{"compound": "(100)-oriented Si0.5Ge0.5 with a 2×1 surface whose dimer atoms each carry one H", "system": "etch step (*Si)SiH3 + *Ge-H → *Si + *Ge + SiH4(g) (SiH4 leaving, with a neighbour's H; once the site has reacted with 2 H2), initial-state bond distances at the Si site: 1.48, 1.48 and 1.49 Å to H, 2.35 Å to another Si, with the 2.35 Å bond breaking, surface cell of 1.22 nm²", "method": "transition-state theory on r2SCAN+rVV10", "remark": "this method missed its lab check on barriers; one random arrangement of the alloy", "log10 of the barrier-crossing rate constant in s⁻¹ at 25 °C": -14.4, "log10 of the barrier-crossing rate constant in s⁻¹ at 250 °C": -1.9, "log10 of the barrier-crossing rate constant in s⁻¹ at 600 °C": 4.7}